DFT results

At the PBEsol+SOC level, BaSr₂Fe₂SnO₉ (space group P3̄m1) shows a net magnetic moment μ of 0.5 Bohr magnetons per atom.

At the LDA+SOC level, Mn2FeGe (space group F-43m) (remark: doubtful) shows a net magnetic moment μ of 0.5 Bohr magnetons per atom.

According to HSE, Sc₂Mn₃Cd₄ (space group Fmmm) has a net magnetic moment μ of 1.3 Bohr magnetons per atom.

At the r²SCAN level, the Ru₂CoNi₃(112̄0) surface (space group P3m1) (5.2 Å film) shows a net magnetic moment μ of 0.8 Bohr magnetons per atom.

At the r2SCAN+rVV10 level, the (100) surface of Ir2Co (space group C2/m) (14.0 Å film) shows a net magnetic moment μ of 0.9 Bohr magnetons per atom.

According to PBEsol+SOC, a 2D slab of Ca₂MnBr₆ (space group C2/m) (1 layer) has a net magnetic moment μ of 0.6 Bohr magnetons per atom.

At the HSE level, the IrCo₇Ni₂(100) surface (space group C2/m) (12.5 Å film) shows a net magnetic moment μ of 1.6 Bohr magnetons per atom.

At the r²SCAN level, a (010) film of Ti5TaCo6 (about 12 Å thick ({110} on the underlying cubic axes), with Ni for the outermost Co) shows a net magnetic moment μ of 0.4 Bohr magnetons per atom.

According to LDA, Pu₃Ga (space group Pm3̄m) (remark: not the ground state) has a net magnetic moment μ of 3.8 Bohr magnetons per atom.

At the r2SCAN+SOC level, the RbSmSe₂(112̄0) surface (space group R3̄m) (4.3 Å film) shows a net magnetic moment μ of 1.2 Bohr magnetons per atom.

According to r²SCAN, VCr₄Al (space group P4/mmm) (remark: doubtful) has a net magnetic moment μ of 0.4 Bohr magnetons per atom.

According to r²SCAN, Pt₃Ni₄ (space group Immm) has a net magnetic moment μ of 0.6 Bohr magnetons per atom.

At the r²SCAN level, RuCo₂Rh₆ (space group Immm) shows a net magnetic moment μ of 0.4 Bohr magnetons per atom.

At the HSE level, the CoPt₅(101̄0) surface (space group P6̄2m) (16.4 Å film) shows a net magnetic moment μ of 0.8 Bohr magnetons per atom.

At the HISS level, Co₃Pt₄Ni₂ (space group C2/m) shows a net magnetic moment μ of 1.1 Bohr magnetons per atom.

According to HSE, a (001) film of Fe4Al3 (about 10 Å thick ({100} on the underlying cubic axes)) has a net magnetic moment μ of 1.4 Bohr magnetons per atom.